First-principles data

With r²SCAN+rVV10, we obtain for YOF (0001) (R-3m)/Ag3PS4 (010) (Pmn21) an interfacial work of separation of 0.372 J/m^2, a shortest interatomic distance across the interface of 2.68 Å and an interfacial dipole shift of -0.103 eV.
Calculations on a GaP/GaAs1−xPx (x = 0.875) heterostructure on a (001) GaP substrate with HSE06 + spin-orbit coupling yield a band offset CBM(second layer) − CBM(first layer) of -0.00874 eV, a band offset VBM(first layer) − VBM(second layer) of -0.115 eV, a theoretical bandgap of the first layer of 2.22 eV and a theoretical bandgap of the second layer of 2.09 eV.
Calculations on Pt (111) (Fm-3m)/AgTaF6 (102) (P42/mcm) with r²SCAN+rVV10 (remark: this method failed a lab check: work of separation) yield an interfacial work of separation of 0.757 J/m^2.
With r²SCAN+rVV10 with HSE06 band edges, we obtain for R-3m Al4C3(0001) on Pnma GeS(100) a band offset VBM(film) − VBM(substrate) of 0.139 eV and a band offset CBM(film) − CBM(substrate) of 0.593 eV.